Within DFT-HSE06, the O$_\text{C}$–Ti$_\text{Si}$ complex in 4H-silicon carbide (remark: another spin is within 0.1 eV) is found to have a net spin moment (charge 0) of 0 μB.
The B$_\text{Si}$–V$_\text{Ge}$ complex in zinc blende Si$_{0.5}$Ge$_{0.5}$ in F-43m (an ordered alloy) was studied in DFT-HSE06 (remark: B_Si–v_Ge(0) can rearrange into a lower defect), where its net spin moment (charge 0) equals 1 μB.
Al on Zn's site next to Ga on Zn's site in InGaZnO4 in P2/m (an ordered alloy) was studied in DFT-HSE06, where its net spin moment (charge +2) equals 0 μB.
The Ge$_\text{Ga}$–N$_\text{O}$ complex in monoclinic gallia was studied in DFT-HSE06, where its net spin moment (charge +2) equals 0 μB, its net spin moment (charge +1) equals 1 μB and its net spin moment (charge 0) equals 0 μB.
Within DFT-HSE06, the Mg$_\text{Hf}$–N$_\text{O}$ complex in monoclinic hafnium dioxide (remark: the host may rearrange around Mg_Hf–N_O(+5); Mg_Hf–N_O(+5) may not be converged) is found to have a net spin moment (charge +5) of 0 μB.
Within DFT-HSE06, the C$_\text{O}$–C$_\text{O}$ complex in alpha-aluminium oxide in R-3c (remark: C_O–C_O(+6) may not be converged; a level of C_O–C_O may be missing) is found to have a net spin moment (charge +6) of 0 μB.
Within DFT-HSE06, O on P's site next to Se on P's site in zinc-blende InP in F-43m is found to have a net spin moment (charge +2) of 0 μB.
Within DFT-HSE06, Cl on S's site next to a vacancy of S in zinc-blende ZnS in F-43m (remark: the host may rearrange around Cl_S–v_S(0)) is found to have a net spin moment (charge 0) of 1 μB.
Within DFT-HSE06, the Cl$_\text{Te}$–P$_\text{Te}$ complex in cubic cadmium telluride is found to have a net spin moment (charge 0) of 0 μB.
The Zn$_\text{Si}$–Co$_\text{i}$ complex in diamond cubic silicon in Fd-3m was studied in DFT-HSE06, where its net spin moment (charge +1) equals 0 μB and its net spin moment (charge -1) equals 2 μB.
Within DFT-HSE06, Ta on Zr's site in monoclinic ZrO2 in P21/c is found to have a net spin moment (charge +1) of 0 μB and a net spin moment (charge 0) of 1 μB.
Ca on Al's site next to Hf on Al's site in wurtzite AlN in P63mc was studied in DFT-HSE06, where its net spin moment (charge +2) equals 2 μB, its net spin moment (charge +1) equals 1 μB, its net spin moment (charge 0) equals 0 μB and its net spin moment (charge -1) equals 1 μB.
Al$_\text{B}$ in h-boron nitride was studied in DFT-HSE06 (remark: some electrons of Al_B(-2) may be the host's own), where its net spin moment (charge -2) equals 0 μB.
Within DFT-HSE06, the F$_\text{O}$–H$_\text{i}$ complex in wurtzite beryllia in P6$_{3}$mc (remark: some electrons of F_O–H_i(-4) may be the host's own; F_O–H_i(-4) may not be converged) is found to have a net spin moment (charge -4) of 0 μB.
Within DFT-HSE06, La on Zr's site next to N on O's site in HfZrO4 in Pc (an ordered alloy) (remark: the host may rearrange around La_Zr–N_O(+6); La_Zr–N_O(+6) may not be converged) is found to have a net spin moment (charge +6) of 0 μB.
The S$_\text{As}$–Te$_\text{As}$ complex in zinc blende gallium(III) arsenide in F-43m was studied in DFT-HSE06, where its net spin moment (charge +2) equals 0 μB.
Within DFT-HSE06, Si on C's site next to Sn on C's site in C in Fd-3m (remark: Si_C–Sn_C(-2) may not be converged) is found to have a net spin moment (charge -2) of 0 μB.
Ge vacancy in rutile GeO2 in P42/mnm was studied in DFT-HSE06 (remark: v_Ge(0) can rearrange into a lower defect; the host may rearrange around v_Ge(0); v_Ge can rearrange into a lower defect), where its net spin moment (charge 0) equals 2 μB.
The V$_\text{O}$–H$_\text{i}$ complex in quartz (silicon dioxide) in P3$_{2}$21 was studied in DFT-HSE06, where its net spin moment (charge +1) equals 0 μB and its net spin moment (charge -1) equals 0 μB.
The In$_\text{Ga}$–P$_\text{N}$ complex in wurtzite gallium(III) nitride in P6$_{3}$mc was studied in DFT-HSE06, where its net spin moment (charge +2) equals 0 μB, its net spin moment (charge +1) equals 1 μB and its net spin moment (charge 0) equals 0 μB.
The Si$_\text{Al}$–V$_\text{O}$ complex in rhombohedral lanthanum aluminum oxide in R-3c was studied in DFT-HSE06, where its net spin moment (charge +3) equals 0 μB, its net spin moment (charge +2) equals 1 μB and its net spin moment (charge +1) equals 0 μB.
The Mg$_\text{In}$–Mg$_\text{In}$ complex in bixbyite indium sesquioxide was studied in DFT-HSE06 (remark: the host may rearrange around Mg_In–Mg_In(+1)), where its net spin moment (charge +1) equals 1 μB.
Within DFT-HSE06, the C$_\text{As}$–V$_\text{B}$ complex in c-boron arsenide (remark: another spin is within 0.1 eV) is found to have a net spin moment (charge -1) of 3 μB.
F$_\text{O}$ in anatase titania in I4$_{1}$/amd was studied in DFT-HSE06, where its net spin moment (charge +1) equals 0 μB.
The V$_\text{Si}$–H$_\text{i}$ complex in zircon-type hafnium orthosilicate was studied in DFT-HSE06 (remark: the host may rearrange around v_Si–H_i(0)), where its net spin moment (charge 0) equals 1 μB.
Within DFT-HSE06, C on S's site next to Nb on Mo's site in 2H-MoS2 in P63/mmc is found to have a net spin moment (charge -1) of 0 μB and a net spin moment (charge -2) of 1 μB.
Within DFT-HSE06, Li on Zn's site next to interstitial Li in wurtzite ZnO in P63mc is found to have a net spin moment (charge 0) of 0 μB.
The V$_\text{N}$–V$_\text{Si}$ complex in sinoite (disilicon dinitride oxide) was studied in DFT-HSE06 (remark: v_N–v_Si can rearrange into a lower defect), where its net spin moment (charge +1) equals 2 μB and its net spin moment (charge 0) equals 1 μB.